| formula | symmetry | system | theory | remark | result |
|---|---|---|---|---|---|
| zinc-blende GaAs | F-43m | S on As's site, in its lowest form at each charge | r2SCAN | - | isotropic principal value of the elastic dipole (positive if it expands the crystal) (charge +1, Fermi level at the valence band top) -0.8 eV |
| cadmium telluride | - | germanium atom occupying a cadmium lattice site, lowest formation energy configuration for each q | HSE06 | not checked against measurements | isotropic principal value of the elastic dipole (positive if it expands the crystal) (charge +2, Fermi level at the valence band top) 1.3 eV |
| gallium phosphide | - | argon interstitial defect, in the lowest-lying minimum on its diffusion path | r2SCAN | not checked against measurements | isotropic principal value of the elastic dipole (positive if it expands the crystal) (charge 0) 15.3 eV |
| zinc-blende InP | F-43m | Re on In's site, in its lowest form at each charge | r2SCAN | - | isotropic principal value of the elastic dipole (positive if it expands the crystal) (charge +1, Fermi level at the valence band top) -4.9 eV |